{"compound": "W2CSi", "space_group": "P-6m2", "method": "PET-OMAD-S (machine-learned potential)", "mean atomic volume [Å^3/atom]": 12.3}
{"compound": "GeC", "space_group": "R-3m", "system": "+2% uniaxial strain along [1-100]", "method": "DFT (PBEsol)", "min. optical phonon freq. at Γ (imag. as negative) [cm⁻¹]": 127.7, "orientation-averaged phonon thermal conductivity at 300 K [W m⁻¹ K⁻¹]": 127.3, "lattice contribution to the thermal conductivity normal to the c axis at 300 K [W m⁻¹ K⁻¹]": 135.6, "c-axis lattice thermal conductivity at 300 K [W m⁻¹ K⁻¹]": 110.9, "mean phonon thermal conductivity κ_ph at 300 K, excluding phonon-isotope scattering [W m⁻¹ K⁻¹]": 188.6}